{"formula": "trigonal TiSiC2", "sg": "P3m1", "case": "B_Si center, substituted fraction x = 1/9", "xc": "r²SCANh", "calculated largest gap near EF [eV]": 1.291, "calculated HOMO-LUMO energy gap ΔEHL [eV]": 0.000}
{"formula": "CsGaSe2", "sg": "C2/c", "case": "Si substituting for Ga, 1 in 8", "xc": "HSE06", "calculated largest gap near EF [eV]": 2.897, "calculated HOMO-LUMO energy gap ΔEHL [eV]": 0.000}
{"formula": "orthorhombic Li3RhH4", "sg": "Cmcm", "xc": "HSE06", "calculated largest gap near EF [eV]": 1.058, "calculated HOMO-LUMO energy gap ΔEHL [eV]": 1.058}
{"formula": "monoclinic ordered In0.375Ga0.125Al0.5As", "sg": "Pm", "xc": "r2SCAN", "calculated largest gap near EF [eV]": 1.221, "calculated HOMO-LUMO energy gap ΔEHL [eV]": 1.221}
{"formula": "cubic Ba4O3", "sg": "P-43m", "xc": "rev-vdW-DF2", "calculated largest gap near EF [eV]": 0.768, "calculated HOMO-LUMO energy gap ΔEHL [eV]": 0.329}
{"formula": "hexagonal GeSb4Te7", "sg": "P-3m1", "case": "Pd_Ge center, substituted fraction x = 1/4", "xc": "r²SCANh", "calculated largest gap near EF [eV]": 0.409, "calculated HOMO-LUMO energy gap ΔEHL [eV]": 0.000, "measured": "GeSb4Te7 (amorphous): optical gap = 0.5 eV (film, optical transmission)"}
{"formula": "monoclinic CdSn2I6", "sg": "C2/m", "xc": "MGGAC", "calculated largest gap near EF [eV]": 2.203, "calculated HOMO-LUMO energy gap ΔEHL [eV]": 2.203}
{"formula": "AlCl3", "case": "sheet", "xc": "HISS", "calculated largest gap near EF [eV]": 7.998, "calculated HOMO-LUMO energy gap ΔEHL [eV]": 7.998}
{"formula": "rhombohedral In5GaAlP7", "sg": "R3m", "case": "neutral V_P center (site 7 of 7), 42 atoms/cell", "xc": "PBEsol", "remark": "doubtful: the moment doesn't fit the electron count, so bands are partly filled on this k-mesh", "calculated largest gap near EF [eV]": 0.320, "calculated HOMO-LUMO energy gap ΔEHL [eV]": 0.000}
{"formula": "tetragonal Ba4Hf3S10", "sg": "I4/mmm", "xc": "TASK", "calculated largest gap near EF [eV]": 1.453, "calculated HOMO-LUMO energy gap ΔEHL [eV]": 1.453}
{"formula": "Sb2Te5", "case": "neutral Sb-on-Te antisite (4-fold site) in a sheet, 35-atom cell", "xc": "HISS", "calculated largest gap near EF [eV]": 0.952, "highest spin magnetic moment among all atomic sites [μ_B]": 0.110}
{"formula": "monoclinic Cs2LaBiSe4", "sg": "P2/m", "xc": "RS-DDH", "calculated largest gap near EF [eV]": 2.546, "calculated HOMO-LUMO energy gap ΔEHL [eV]": 2.546}
{"formula": "trigonal ordered Sc0.375Ga0.25Al0.375N", "sg": "P3m1", "case": "Fe_Ga center (site 2 of 2), substituted fraction x = 1/6", "xc": "r²SCAN+rVV10", "calculated largest gap near EF [eV]": 1.661, "calculated HOMO-LUMO energy gap ΔEHL [eV]": 1.661}
{"formula": "tetragonal HfGeO4", "sg": "I41/a", "case": "Ru_Hf center, Ru doping level: 12.5%", "xc": "WC", "remark": "doubtful", "calculated largest gap near EF [eV]": 0.839}
{"formula": "InNbO4", "sg": "P2/c", "case": "Te substituting for In, 1 in 4", "xc": "PBEsol", "calculated largest gap near EF [eV]": 2.181, "calculated HOMO-LUMO energy gap ΔEHL [eV]": 0.000}
{"formula": "orthorhombic ScZnRhO4", "sg": "Imma", "xc": "HSE06", "calculated largest gap near EF [eV]": 2.642, "calculated HOMO-LUMO energy gap ΔEHL [eV]": 2.642}
{"formula": "monoclinic Sr2YAgSe4", "sg": "P2/m", "case": "neutral Se_i center, 32 atoms/cell", "xc": "LMBJ", "calculated largest gap near EF [eV]": 1.434, "calculated HOMO-LUMO energy gap ΔEHL [eV]": 1.434}
{"formula": "tetragonal ordered BiOCl0.5Br0.5", "sg": "P4mm", "xc": "AM05", "calculated largest gap near EF [eV]": 2.266, "calculated HOMO-LUMO energy gap ΔEHL [eV]": 2.266}
{"formula": "orthorhombic ordered Mg0.75Zn0.25O", "sg": "Imm2", "xc": "HSE06", "calculated largest gap near EF [eV]": 4.220, "calculated HOMO-LUMO energy gap ΔEHL [eV]": 4.220}
{"formula": "rhombohedral GaAl6P2As5", "sg": "R3m", "case": "Sn_Al center (site 6 of 6), substituted fraction x = 1/18", "xc": "mBEEF", "calculated largest gap near EF [eV]": 1.291, "calculated HOMO-LUMO energy gap ΔEHL [eV]": 0.000}
{"formula": "B-Ta2O5", "case": "Ga_Ta center, Ga doping level: 25%", "xc": "TM", "remark": "doubtful", "calculated largest gap near EF [eV]": 2.105, "measured": "undoped Ta2O5 (phase not stated): band gap = 4.0 eV"}
{"formula": "monoclinic ordered Ga0.25Al0.75P0.75As0.25", "sg": "Cm", "case": "Si_Ga center, substituted fraction x = 1/4", "xc": "r2SCAN", "calculated largest gap near EF [eV]": 1.731, "calculated HOMO-LUMO energy gap ΔEHL [eV]": 0.000}
{"formula": "cubic Ba2SnTiO6", "sg": "Fm-3m", "case": "P_O center, P doping level: 16.7%", "xc": "HSE06", "calculated largest gap near EF [eV]": 0.495, "calculated HOMO-LUMO energy gap ΔEHL [eV]": 0.000}
{"formula": "delafossite YCuO2", "sg": "R-3m", "case": "H_O center, substituted fraction x = 1/14", "xc": "PBEsol", "calculated largest gap near EF [eV]": 2.238, "calculated HOMO-LUMO energy gap ΔEHL [eV]": 0.000, "measured": "undoped YCuO2 (phase not stated): optical gap = 3.5 eV"}